Simulation summary

α-Al2O3 (R-3c), Ca on Al's site next to Ga on Al's site, charge 0, spin 1/2, about C1 symmetry | r2SCAN on HSE06 geometries | summed spin population Σρ(Al): -0.01 electrons | summed spin population Σρ(Ca): 0.01 electrons | summed spin population Σρ(Ga): -0.01 electrons | summed spin population Σρ(O): 1.01 electrons
aluminum nitride, germanium-vacancy pair (Ge_Al–V_Al), charge state 0, total spin 1, approximate point group C1 | HSE06 | summed spin population Σρ(Al): 0.01 electrons | summed spin population Σρ(Ge): 0.00 electrons | summed spin population Σρ(N): 1.99 electrons